Simulation summary

* reaction Al(C2H5)(MeCp)* → Al(MeCp)* + C2H5* on Al-terminated D023-ZrAl3(110): r2SCAN+rVV10//rev-vdW-DF2 (remark: the same calculation in rev-vdW-DF2 missed its lab check) activation energy from the adsorbed reactant 0.06 eV
* reaction Ru(hfac)2(CO)2* → Ru(hfac)(CO)2* + hfac* on Ru(0001) precovered with 3.8 NH per nm², 1.59 nm² cell, hfac: hexafluoroacetylacetonate: rev-vdW-DF2 (remark: this method missed its lab check on clean surfaces' barriers; DFT didn't follow the whole path) activation energy from the adsorbed reactant 0.67 eV
* SiI<sub>2</sub>N(C(CH<sub>3</sub>)(NCH<sub>3</sub>))(CH<sub>3</sub>)* → Me-amd* + SiI<sub>2</sub>* on the Co/Si-terminated CoSi<sub>2</sub>(110) surface, Me-amd: N,N'-dimethylacetamidinate: rev-vdW-DF2 (remark: this method missed its lab check) activation energy from the adsorbed reactant 0.47 eV
* Rh(acac)3(ads) → Rh(CH<sub>3</sub>C(O)CHC(CH<sub>2</sub>)O)(acac)2(ads) + H(ads) on Al-precovered Rh(111) (11.4 Al/nm²), 1.57 nm² cell, acac: acetylacetonate: r2SCAN+rVV10//rev-vdW-DF2 (remark: the same calculation in rev-vdW-DF2 missed its lab check on clean surfaces' barriers; the surface itself rearranges; the layer has a lower arrangement that the search missed; the search may have missed a lower arrangement of the layer; the slab's lower magnetic state isn't used) activation energy from the adsorbed reactant 0.88 eV
* surface reaction MoO<sub>2</sub>Br<sub>2</sub>_ads → MoOBr<sub>2</sub>_ads + O_ads on Mo(110) with 10.7 × 10¹⁴ cm⁻² of preadsorbed NH, slab cell with a surface area of 1.12 nm²: RPBE//rev-vdW-DF2 (remark: the layer rearranges into a higher form than its reference, and a lower one may exist; the barrier may be far too high, as the path may not begin at the reactant's lowest pose) activation energy from the adsorbed reactant 1.28 eV
* dissociation of adsorbed CH<sub>3</sub>CH<sub>2</sub>CH into adsorbed CH<sub>3</sub>CH<sub>2</sub>C and H on Mo/Si-terminated tetragonal MoSi<sub>2</sub>(110): r2SCAN+rVV10//rev-vdW-DF2 (remark: the same calculation in rev-vdW-DF2 missed its lab check) activation energy from the adsorbed reactant 0.22 eV
* the reaction Al(Me-amd)(CH3)2* → Al(CH3)2* + Me-amd* on Al/Ru-terminated RuAl(110), Me-amd: N,N'-dimethylacetamidinate: r2SCAN+rVV10//rev-vdW-DF2 (remark: the same calculation in rev-vdW-DF2 missed its lab check; the slab's lower magnetic state isn't used; further bonds break past the saddle) activation energy from the adsorbed reactant 0.22 eV, apparent activation barrier, referenced to the gas-phase reactant -2.25 eV
* reaction Ir(EtCp)(CO)2* → Ir(EtCp)(CO)* + CO* on Ir(111): rev-vdW-DF2 (remark: this method missed its lab check; an adsorbate's ring lies on the surface, and has nearly left its metal) activation energy from the adsorbed reactant 0.19 eV
* the reaction Al(N(CH3)2)Cl* → Al(N(CH3)2)* + Cl* on Al-terminated NiAl(100): r2SCAN+rVV10//rev-vdW-DF2 (remark: the same calculation in rev-vdW-DF2 missed its lab check) activation energy from the adsorbed reactant 0.58 eV